Simulation summary

Calculations on Ca6GeO8 (space group Fm-3m) with r2SCAN meta-GGA yield an electronic contribution to the dielectric constant of 3.37, an ε0 − ε∞ of 8.24, an optical refractive index of 1.84, a birefringence magnitude of 0.000, a below-gap reflectance of 0.087 and an electronic polarizability of 21.9 Å³ per formula unit.

Calculations on Sr2TaMoO6 (space group Fm-3m) with HSE06 hybrid DFT yield an electronic contribution to the dielectric constant of 5.29, an optical refractive index of 2.30, a birefringence magnitude of 0.000, a below-gap reflectance of 0.155 and an electronic polarizability of 18.7 Å³ per formula unit.

Calculations on Cl3 In1 (space group C2/m) with r2SCAN and r2SCAN+rVV10 yield an electronic contribution to the dielectric constant of 3.16, an ε0 − ε∞ of 2.73, an optical refractive index of 1.78, a birefringence magnitude of 0.109, a below-gap reflectance of 0.078 and an electronic polarizability of 10.5 Å³ per formula unit.

Calculations on Mg1 O8 P2 Sn1 (space group C2/m) with HSE06 hybrid DFT yield an electronic contribution to the dielectric constant of 2.82, an optical refractive index of 1.68, a birefringence magnitude of 0.031, a below-gap reflectance of 0.064 and an electronic polarizability of 12.3 Å³ per formula unit.

Calculations on Sc2O2(SeO3) (space group P21/c) with r2SCAN meta-GGA yield an electronic contribution to the dielectric constant of 3.75, an ε0 − ε∞ of 7.69, an optical refractive index of 1.94, a birefringence magnitude of 0.083, a below-gap reflectance of 0.102 and an electronic polarizability of 12.3 Å³ per formula unit.

With r2SCAN meta-GGA, we obtain for TlSbF6 (space group R-3m) (remark: has imaginary modes) an electronic contribution to the dielectric constant of 2.37, an optical refractive index of 1.54, a birefringence magnitude of 0.022, a below-gap reflectance of 0.045, an electronic polarizability of 10.0 Å³ per formula unit and a max. polar LO freq. of 672 cm^-1.

Calculations on Cu2 Ga1 In1 O4 (space group P3̄m1) with HSE06 hybrid DFT yield an electronic contribution to the dielectric constant of 4.56, an optical refractive index of 2.14, a birefringence magnitude of 0.198, a below-gap reflectance of 0.131 and an electronic polarizability of 12.7 Å³ per formula unit.

With r2SCAN and HSE06, we obtain for Ca6RuN5 (space group Cmcm) an electronic contribution to the dielectric constant of 5.44, an ε0 − ε∞ of 9.56, an optical refractive index of 2.33, a birefringence magnitude of 0.146, a below-gap reflectance of 0.160 and an electronic polarizability of 29.9 Å³ per formula unit.